crystal & symmetry & system & method & result \\
\hline
Pd$_{2}$SnPtTe$_{4}$ & P-1 & 2 + 2 superlattice & DFT-PBEsol & calculated density 8.972 g/cm³; average nearest-neighbour interatomic distance 2.629 Å; a-axis lattice constant 6.889 Å; b lattice parameter 7.003 Å; unit cell dimension c 8.401 Å; average distance d$_{avg}$ from Pt to the 6 nearest atoms 2.683 Å \\
LiSbS$_{2}$ & P4/mmm & - & DFT (r2SCAN) & calculated density 4.040 g/cm³; average nearest-neighbour interatomic distance 2.628 Å; a-axis lattice constant 3.883 Å; unit cell dimension c 5.256 Å; average distance d$_{avg}$ from Sb to the 6 nearest atoms 2.706 Å \\